First-principles data

According to r²SCAN, Ni4LaCa in F-43m has a mean atomic volume of 15.6 Å³/atom.
According to r²SCAN, Zn6Pt3Ba2 in P-62m has a mean atomic volume of 21.0 Å³/atom.
At the r²SCAN level, Pd2Sc3Y in Pmc21 shows a mean atomic volume of 21.7 Å³/atom.
According to r²SCAN, PdCo7 in Fm-3m has a mean atomic volume of 11.5 Å³/atom.
At the r²SCAN level, Al3RhNiCoZr3 in P-6 shows a mean atomic volume of 16.2 Å³/atom.
At the r²SCAN+rVV10 level, C15H9BrN6O8 in P-1 shows a mean atomic volume of 10.5 Å³/atom.
At the r²SCAN+rVV10 level, PtHBr in Ama2 shows a mean atomic volume of 17.8 Å³/atom.
According to r²SCAN+U, Cr3YSr2O8 in P4/mmm has a mean atomic volume of 12.1 Å³/atom.
At the r²SCAN+rVV10 level, BiBa6As2P in P21/c shows a mean atomic volume of 42.9 Å³/atom.
At the r²SCAN+rVV10 level, TaRbCs2Po4 in I-42m shows a mean atomic volume of 47.2 Å³/atom.
At the r²SCAN level, Co3Te2Se2 in C2/m shows a mean atomic volume of 18.7 Å³/atom.
According to r²SCAN+U, Np2O4F in C2/m has a mean atomic volume of 13.6 Å³/atom.